DFT results

| crystal | case | functional | remark | C_Q (e²qQ/h) of ¹⁷O [MHz] |
|---|---|---|---|---|
| amorphous indium-zinc oxide (1:2 In:Zn) | O atom (bonded to 2 In and 2 Zn; 3.18 Å from the defect) at an O vacancy (charge +2; the missing O was bonded to 2 In and 2 Zn; nearest metals Zn at 2.1 Å, Zn at 2.3 Å, In at 2.4 Å, In at 2.4 Å and Zn at 2.8 Å) | HSE06 on r²SCAN geometries | such values missed their lab check; a learned potential made the glass; includes a lasting rearrangement of the glass | -2.69 |